Calculated properties

## Ba$_5$B$_3$O$_9$F [Cm]
GGA-PBEsol results
m$_e$*: 0.56 m₀

## Na$_3$Cu$_3$P$_2$S$_8$ [P1]
PBEsol+D3 results
m$_e$*: 0.31 m₀

## Pb5S2SeTe2 [I4mm], +2% biaxial strain in the (110) plane
AK13 results
m$_e$*: 0.47 m₀

## CsCdCO$_3$H [P$\bar{6}$m2]
r²SCAN results
m$_e$*: 0.36 m₀

## RhSeBr [P3m1]
rev-vdW-DF2 results
m$_e$*: 0.77 m₀

## Al$_4$CO$_4$ (aluminium tetraoxycarbide) [Cmc2$_1$], ε$_{biax}$ = +2% in the (001) plane
r²SCAN results
m$_e$*: 0.38 m₀

## Ga$_6$Al$_2$Se$_5$S$_3$ [P3m1]
HSE06+D3 results
m$_e$*: 0.66 m₀

## RuWO4 [I41md]
mBEEF results
m$_e$*: 0.94 m₀

## Mg2SiO4 [P-3m1], -2.4% biaxial strain in the (0001) plane
HSE results
m$_e$*: 0.42 m₀

## NaCuCdS$_2$ [P3m1], under 6 GPa pressure
r²SCAN results
m$_e$*: 0.21 m₀

## AgGaP2Se6 [P-31c], -0.5% biaxial strain in the (0001) plane
rev-vdW-DF2 results
m$_e$*: 0.17 m₀

## CsTlLi$_2$Br$_4$ [I$\bar{4}$2m]
DFT-LDA results
remark: doubtful
m$_e$*: 0.54 m₀

## chalcopyrite silver aluminum disulfide [I$\bar{4}$2d], sheared by +3% between the [110] and [001] axes
PBEsol+D3(BJ) results
m$_e$*: 0.22 m₀

## N (elemental nitrogen) [P$\bar{1}$], -0.75% strain applied along the [010] axis
GAM results
m$_e$*: 1.35 m₀

## C$_{14}$H$_8$Se$_2$ [P2$_1$/c]
HSE06+D3(BJ) results
m$_e$*: 2.00 m₀

## PbFBr, sheet, on the lattice of PbFI
HSE03 results
m$_e$*: 0.48 m₀

## Sr$_2$TaNO$_3$ [Immm], under 6 GPa pressure
HSE results
remark: doubtful
m$_e$*: 0.27 m₀

## Be$_3$HgS$_4$ [P$\bar{4}$3m]
HLE17 results
m$_e$*: 0.27 m₀

## Ag$_2$PbSiO$_4$ [I$\bar{4}$]
GGA-PBEsol results
m$_e$*: 0.79 m₀

## Al$_4$As$_3$Sb [R3m]
MS-B86bl results
m$_e$*: 0.33 m₀

## RbCl$_2$ [I4/mmm], (110)-plane biaxial strain: +3%, cell clamped out of plane
HSE results
m$_e$*: 1.51 m₀

## BaPd$_2$S$_4$ [P2$_1$/m], ε$_{biax}$ = -1.6% in the (001) plane
r²SCAN results
m$_e$*: 0.82 m₀

## C$_8$H$_2$F$_4$S$_4$ [C2/m], under 4.5 GPa pressure
DFT-LDA results
m$_e$*: 1.86 m₀

## C$_7$H$_5$Br$_2$NO$_2$ [P$\bar{1}$], -1% strain applied along the [001] axis
rVV10 results
remark: doubtful
m$_e$*: 5.29 m₀